First-principles data

Formula, Symmetry, System, measured, Method, Remark, Average electron effective mass [mₑ]
Al₂ZnSnN₄, "Pm, #6", in the Sc₂ZnSnN₄ lattice, -, PBEsol, -, 0.11
KMg₄As₃, "R3̄m, #166", -, -, WC, -, 0.12
La₂SnBr₂, "R3̄m, #166", -, -, optPBE-vdW, -, 0.39
C₈H₄P₂, "P2₁/c, #14", -, -, r2SCAN+D4, doubtful, 1.44
ordered NaSe₀.₅S₀.₅, "P6₃mc, #186", biaxially strained by -1.6% in the (101̄0) plane, -, r²SCAN, -, 0.44
C₆F₄I₂, "P2₁/c, #14", biaxially strained by -2% in the (001) plane, -, r2SCAN+D3(BJ), -, 0.79
C₅₀H₄₈N₆Se₂, "P1̄, #2", -, -, LDA, doubtful, 2.41
ScNbO₄ (scandium orthoniobate), "P4̄m2, #115", in the YNbO₄ lattice, -, TPSS, doubtful, 0.65
double perovskite strontium aluminum niobate, -, -, -, r²SCAN, -, 0.94
CaReF6, R-3m, -, -, r²SCAN, doubtful: two programs disagree under PBEsol, 4.84
tetragonal tungstic oxide, "P4/ncc, #130", -, "WO3 (P21/c): electron mass 0.9 m_e (298 K, approximate value)", optB88-vdW, doubtful: the cell's symmetry or starting geometry may have kept it from a lower structure, 0.24
CsLiTeBr₄Cl₂, "C2, #5", 4 GPa, -, HSE06, -, 0.83